First-principles data

Formula & Space group & Theory & Im ε$_{inter}$ at ħω = 3 eV & Im ε$_{inter}$ at ħω = 5 eV \\
\hline
Cu$_{8}$ZnGe$_{2}$ & Immm & DFT (r2SCAN) & 9.9 & 7.2 \\
LuPdAl & P-62m & DFT (r2SCAN) & 12 & 6.6 \\